Computed values

Formula; Case; Theory; Magnitude of the imaginary wavenumber [cm⁻¹]; Sc–H bond length (additional bond between the reactants) [Å]; Sc–H Mayer BO (additional inter-reactant bond); Hirshfeld group charge Q of the atoms originating from the first reactant [e]; Total spin population on the atoms of the first reactant
gas-phase abstraction TS for ScCl3 + H → ScCl2 + HCl; on the doublet surface; ωB97X-D3(BJ); 250; 2.45; 0.14; -0.15; 0.95